Calculated properties

Compound & Symmetry & Functional & Remark & Formation energy [eV per atom] \\
\hline
monoclinic WSeTe & C2/m & rVV10 & - & -0.22 \\
Mo4CoGaSe7S & R3m & DFT (PBEsol) & - & -0.46 \\
tetragonal IrNi3Mo2Hg2 & I4mm & optB88-vdW & doubtful: it includes the strain energy of another functional's geometry & 0.10 \\
cubic Mn3Ge & Pm-3m & WC & doubtful: it includes the strain energy of another functional's geometry & -0.04 \\